{"compound": "one Si atom replacing C in the vicinity of the SiO₂/4H-SiC(1-100) interface", "system": "interface 1, 0.7 Å deep in SiC (4H polytype), site with Si coordination number 4", "method": "TASK", "remark": "one site in one model; shallow levels aren't counted; includes a wider rearrangement of the stack; a charge may be bound only by the small cell", "stable charge state q at E_F = E_V (4H-SiC) [e]": 2, "stable charge q for a Fermi energy at the 4H-SiC conduction-band edge [e]": 0.00}